Computed values

According to PET-OMat-S (machine-learned potential), VPdS₂ (R3̄m) has a single-crystal elastic constant C44 of 28.25 GPa, a Poisson's ratio (Hill) of 0.301, a longitudinal sound velocity vl (polycrystalline) of 5.518 km/s, a transverse elastic wave velocity in the polycrystal of 2.942 km/s and a ΘD (elastic) of 388.4 K.
At the PET-OMat-S (machine-learned potential) level, ScZrCu₆ (P4/mmm) shows a single-crystal elastic constant C44 of 56.74 GPa, a Poisson's ratio (Hill) of 0.379, a longitudinal sound velocity vl (polycrystalline) of 5.052 km/s, a transverse elastic wave velocity in the polycrystal of 2.230 km/s and a ΘD (elastic) of 304.2 K.
According to r2SCAN meta-GGA, In₂SbBi (P4̄m2) has a single-crystal elastic constant C44 of 25.35 GPa, a Poisson's ratio (Hill) of 0.290, a longitudinal sound velocity vl (polycrystalline) of 3.220 km/s, a transverse elastic wave velocity in the polycrystal of 1.751 km/s and a ΘD (elastic) of 174.7 K.
At the PET-OMat-S (machine-learned potential) level, Nb₂V₃Ni (R3̄m) shows a single-crystal elastic constant C44 of 55.84 GPa, a Poisson's ratio (Hill) of 0.357, a longitudinal sound velocity vl (polycrystalline) of 5.673 km/s, a transverse elastic wave velocity in the polycrystal of 2.677 km/s and a ΘD (elastic) of 365.8 K.
According to HSE06 hybrid DFT, KLi₂Sb (Fm3̄m) has a single-crystal elastic constant C44 of 8.40 GPa, a Poisson's ratio (Hill) of 0.287, a longitudinal sound velocity vl (polycrystalline) of 3.761 km/s, a transverse elastic wave velocity in the polycrystal of 2.057 km/s and a ΘD (elastic) of 239.5 K.
According to HSE06 hybrid DFT, Sn3Si2 (I41/amd) has a single-crystal elastic constant C44 of 44.18 GPa, a Poisson's ratio (Hill) of 0.241, a calculated Vickers hardness (empirical relation) of 5.611 GPa, a longitudinal sound velocity vl (polycrystalline) of 4.753 km/s, a transverse elastic wave velocity in the polycrystal of 2.777 km/s and a ΘD (elastic) of 300.5 K.
According to PET-OMAD-S (machine-learned potential), chalcopyrite CuAlTe₂ has a single-crystal elastic constant C44 of 29.75 GPa, a highest phonon frequency at q = 0 for the cell used in the calculation of 311.1 cm⁻¹, a Poisson's ratio (Hill) of 0.332, a longitudinal sound velocity vl (polycrystalline) of 3.988 km/s, a transverse elastic wave velocity in the polycrystal of 2.000 km/s and a ΘD (elastic) of 222.7 K. Experiment gives it a Debye temperature of 303 K (chalcopyrite).
According to SevenNet-0 (machine-learned potential), HfZr₂Ni (P4/mmm) has a single-crystal elastic constant C44 of 6.25 GPa, a Poisson's ratio (Hill) of 0.450, a longitudinal sound velocity vl (polycrystalline) of 3.808 km/s, a transverse elastic wave velocity in the polycrystal of 1.149 km/s and a ΘD (elastic) of 143.6 K.
According to PET-MAD-S 1.6 (machine-learned potential), PtCu₂Zn₃ (P4/mmm) has a single-crystal elastic constant C44 of 91.28 GPa, a Poisson's ratio (Hill) of 0.364, a longitudinal sound velocity vl (polycrystalline) of 4.012 km/s, a transverse elastic wave velocity in the polycrystal of 1.853 km/s and a ΘD (elastic) of 263.8 K.
At the MACE-MPA-0 (machine-learned potential) level, Li₂TlPO₄ (I4̄2m) shows a single-crystal elastic constant C44 of 4.23 GPa and a Poisson's ratio (Hill) of 0.400.
At the GGA-PBEsol level, Pb₃ZnSe₄ (P4/mmm) shows a single-crystal elastic constant C44 of 13.82 GPa, a Poisson's ratio (Hill) of 0.284, a longitudinal sound velocity vl (polycrystalline) of 3.298 km/s, a transverse elastic wave velocity in the polycrystal of 1.813 km/s and a ΘD (elastic) of 202.2 K.
At the PET-OMAD-S (machine-learned potential) level, BaSn₂Te₃ (P3̄m1) shows a single-crystal elastic constant C44 of 37.79 GPa, a Poisson's ratio (Hill) of 0.261, a longitudinal sound velocity vl (polycrystalline) of 3.285 km/s, a transverse elastic wave velocity in the polycrystal of 1.869 km/s and a ΘD (elastic) of 189.3 K.